Simulation summary

## NaBi3O4Br2 [Amm2]
r2SCAN results
remark: without LO-TO splitting
highest phonon wavenumber at q = 0 (without LO–TO splitting): 558 cm-1

## LiSb2 [Fm-3m]
r2SCAN results
position of the strongest Raman peak above 50 cm⁻¹: 104 cm-1
maximum phonon frequency ω_max at the Gamma point (no NAC): 307 cm-1